First-principles data

r²SCAN predicts that La2Ir3CuSi4 (P-4m2) has a nearest neighbours (Ir–Si) of 2.43 Å, a nearest neighbours (Cu–Si) of 2.47 Å and a nearest neighbours (La–Ir) of 3.22 Å.